{"formula": "α-cristobalite SiO2(101) with 4.9 single silanols per nm²", "case": "band of the O-H stretch of hydrogen-bonded OH bonded to Si (one mode per cell) at the reacting site after the step O-HfCl2(OH)* + H2O → O-HfCl(OH)2* + HCl (earlier: HfCl4 binds at O-H and loses Cl as HCl, then H2O replaces the grafted group's Cl with OH, releasing HCl), 1.6 nm² cell", "xc": "r2SCAN+rVV10", "remark": "such values missed their lab check in r2SCAN+rVV10; the product may have lower forms; rough for a hydrogen-bonded group", "anharmonic wavenumber (Morse estimate) [cm-1]": 3091}
{"formula": "β-Si3N4(10-10) with 4.5 NH2 and 4.5 NH per nm²", "case": "band of the N-H stretch of hydrogen-bonded NH2 bonded to Hf and Si (one mode per cell) at the reacting site after the step N-H* + Hf(NMe2)4 → N-Hf(NMe2)3* + HNMe2, 1.3 nm² cell", "xc": "r2SCAN+rVV10", "remark": "such values missed their lab check in r2SCAN+rVV10; the product may have lower forms; rough for a hydrogen-bonded group", "anharmonic wavenumber (Morse estimate) [cm-1]": 2936}